With HSEsol, we obtain for rhombohedral NiO6PtSr2 [R-3] a theoretical bandgap energy of 0.69 eV.
With hybrid DFT (HSE06), we obtain for Ba2SrCu3As3 [R32] (remark: doubtful) a theoretical bandgap energy of 0.46 eV.
With hybrid DFT (HSE06), we obtain for hexagonal C3CoN3Sr3 [P6_3/m] a theoretical bandgap energy of 1.74 eV.
Calculations on the (010) face of monoclinic BiLa6Se5 [C2/m] (t_film = 19.5 Å) with HSE12s yield a theoretical bandgap energy of 0.00 eV.